Computed values

According to DFT (r2SCAN), Rb₂Na(O₂)₄ (C2/m, monoclinic) has a width of hyperbolic range of 0.17 eV and a mean interband ε2 from 800 to 2500 nm of 1.8.
According to r²SCAN+rVV10, Rb₃NaAg₂Sb₂ (Pm, monoclinic) has a mean Bader basin volume (Rb) of 30.2 Å³, a mean Bader basin volume (Na) of 13.3 Å³, a mean Bader basin volume (Ag) of 32.5 Å³ and a mean Bader basin volume (Sb) of 53.1 Å³.